CuMgSi2Sr in I-4m2
functional: DFT (r2SCAN)
quadrupole coupling size (Mg): 3.98 MHz
highest NQR line (Mg): 1.19 MHz
field gradient Vzz (Cu): -1.14 ×10²¹ V/m²
field gradient's asymmetry (Cu): 0.00
quadrupole coupling size (Cu): 6.07 MHz
highest NQR line (Cu): 3.03 MHz

ordered Ba0.5Ca0.5Au2 in P6/mmm
functional: DFT (r2SCAN)
colour CIELAB (L*): 76
colour CIELAB (a*): -7
colour CIELAB (b*): 8
colour CIELAB (C*): 11